Calculated properties

Calculations on a single Hf adatom at a B step (with a triangular microfacet) of Ir(111) with RPBE (remark: the same calculation in r2SCAN+rVV10 missed its lab check on barriers) yield an activation energy for adatom hopping on the upper terrace of 0.398 eV, a diffusion barrier for hopping along the lower step edge of 0.596 eV, a downhill hopping barrier across the step, from the upper edge of 0.837 eV, an Ehrlich–Schwöbel barrier via hopping (saddle-point energy at the step minus that on the terrace) of 0.536 eV, an activation energy for step descent via the exchange mechanism, starting at the upper edge of 0.656 eV and an ESB for descent by exchange (descent transition state relative to terrace transition state) of 0.355 eV.